Simulation summary

r2SCAN on HSE06 geometries predicts that a Fe_Ga-Hf_Ga pair in monoclinic Ga2O3 (charge +1, spin 5/2, on the Ga site with 6 O at a mean 2.00 Å and the Ga site with 6 O at a mean 2.00 Å, about C1 symmetry, nucleus: O with 1 Ga at 1.85 Å, 1 Fe at 2.01 Å and 1 Hf at 2.01 Å, 2.01 Å from the atom with the most spin) has a ¹⁷O quadrupole coupling constant of -3.57 MHz and a net spin within the atom's Voronoi cell of 0.116 electrons.
HISS predicts that an O vacancy in the interfacial region between an amorphous Al2O3 film and the ZnO(11-20) substrate (interface 1, depth 1.7 Å into a-Al2O3, 3 aluminum neighbors) (remark: one site in one model; one charge is only metastable; a nearby site is lower; a lower state of another sort isn't counted; a lower structure may be missing; the same calculation in HSE06 missed its lab check) has an Et − Ev (+2/+1), ZnO of 4.14 eV and an Et − Ev (+2/0), ZnO of 3.86 eV.